Computed values

Compound  Space group  Case  Theory  Remark  Result
MgZnO2  P-3m1  +1.2% uniaxial strain along [11-20]  LDA  -  direction-averaged hole mass mh (harmonic mean) 1.211 m_0
ordered Sn0.5Si0.5O2  P21  -0.5% biaxial strain in the (010) plane  PBEsol  -  direction-averaged hole mass mh (harmonic mean) 4.687 m_0; energy difference ΔE with respect to the unstrained lattice 0.279 meV atom⁻¹; average in-plane normal stress (+ tensile, − compressive) -0.234 GPa
Hf3ZrO8  P-4m2  -  r2SCAN  doubtful  direction-averaged hole mass mh (harmonic mean) 1.249 m_0
magnesium metagermanate ilmenite  -  at 2.5 GPa  PBE+D3  -  direction-averaged hole mass mh (harmonic mean) 2.055 m_0
Pb2HgZnS4 (lead mercury zinc sulfide)  Cm  -  LDA  -  direction-averaged hole mass mh (harmonic mean) 1.008 m_0
TaNbO5 (tantalum niobium oxide)  Pmm2  +1% biaxial strain in the (001) plane  PBE  -  direction-averaged hole mass mh (harmonic mean) 1.995 m_0; energy difference ΔE with respect to the unstrained lattice 2.646 meV atom⁻¹; average in-plane normal stress (+ tensile, − compressive) 3.624 GPa
Li2BiNbO6 (lithium bismuth niobium oxide)  Amm2  +1.5% uniaxial strain along [010]  LAK  -  direction-averaged hole mass mh (harmonic mean) 3.167 m_0
Rb5Cl3Br2  Immm  +0.5% biaxial strain in the (001) plane  optB88-vdW  doubtful  direction-averaged hole mass mh (harmonic mean) 1.937 m_0